When a gain peak (mostly the Si-H stretch of SiH2 bonded to C and Cl) in the infrared difference spectrum (after less before, reacting groups only, field normal to the surface, 20 cm-1 line width) of the step SiH2Cl2(g) → SiH2Cl* + Cl* (at the two atoms of one dimer (bare Si and bare C)) on otherwise H-passivated Si(001)-(2×1) surface (A_cell = 2.4 nm²) is calculated with r²SCAN+rVV10 (remark: the product may have lower forms), the harmonic frequency is 2178 cm^-1.